DFT results

CsCuZrTe₃ (space group Cmcm) by HSE -> computed band gap Eg 0.2 eV
orthorhombic PdSe₂ (space group Pbca) by HSE -> computed band gap Eg 0.6 eV [expt.: band gap 0.4 eV (distorted pyrite-type orthorhombic)]
MgGaAlO₄ (space group Imma) by TASK -> computed band gap Eg 6.1 eV
Sr₂BiRuO₆ (space group C2/m) by HSE -> computed band gap Eg 1.3 eV
Ga₂VO₄(AsO₄) (space group Amm2) by HSE -> computed band gap Eg 4.5 eV
Pt₅Au₃Zn₄ (space group P2/m) by DFT-LDA -> computed band gap Eg 0.0 eV
Tl₄Sr₅O₇ (space group P2₁/m) by r²SCAN -> computed band gap Eg 2.2 eV
ScIn₃O₆ (space group Ia-3) by HSE -> computed band gap Eg 3.5 eV